Computed values

Within hybrid DFT (HSE06), Sr₂MgZn [P4/mmm] is found to have a bulk modulus B_0 of 21 GPa.

Within DFT-PBEsol, Y₂SnS [R3̄m] is found to have a bulk modulus B_0 of 79 GPa.

Within PET-OMat-S (machine-learned potential), Rh2Ga2Sn [P-3m1] is found to have a bulk modulus B_0 of 119 GPa.

Within PET-OMat-S (machine-learned potential), PbZn₃SSe₃ [Cm] is found to have a bulk modulus B_0 of 36 GPa.

CrRe₃Fe₂Al₂ [Fmmm] was studied in SevenNet-0 (machine-learned potential) (remark: doubtful: it relaxed to a cell whose proportions differ from the given one's by over 8%), where its bulk modulus B_0 equals 201 GPa.

Within SOGGA, KAlS₂ [R3̄m] is found to have a bulk modulus B_0 of 60 GPa.

Within DFT (r2SCAN), Sc₆In₂O [Fm3̄m] is found to have a bulk modulus B_0 of 81 GPa.

Within DFT-PBEsol, CoNi₅ [P4/mmm] is found to have a bulk modulus B_0 of 234 GPa.

Ni₂Ga₂Sn [P3̄m1] was studied in DFT-PBEsol, where its bulk modulus B_0 equals 120 GPa.

YGaSe₃ [R3m] was studied in MACE-MPA-0+D3(BJ) (machine-learned potential), where its bulk modulus B_0 equals 34 GPa.

CsRb₂Au₃Sb₂ [R3̄m] was studied in DFT-PBEsol, where its bulk modulus B_0 equals 20 GPa.

Within hybrid DFT (HSE06), AlMo₇ [P4/mmm] is found to have a bulk modulus B_0 of 255 GPa.

LaHgHfBi₃ [P2₁/m] was studied in MACE-MPA-0 (machine-learned potential), where its bulk modulus B_0 equals 51 GPa.

Within PET-OMat-S (machine-learned potential), Mn₂Ni₃Ag [P4/mmm] is found to have a bulk modulus B_0 of 141 GPa.

Within PET-MAD-S 1.6 (machine-learned potential), Mg₄Ga₂AsPN₈ [Pm] is found to have a bulk modulus B_0 of 156 GPa.

Within DFT-PBEsol, BaMg₃Se₄ [P6₃/mmc] is found to have a bulk modulus B_0 of 56 GPa.